[WC] Si6CSn2Ge3 (C2) (remark: doubtful: it includes the strain energy of another functional's geometry): mixing enthalpy with respect to C2 Si6CGe5 and C2 Si6CSn5 = 12.47 meV per atom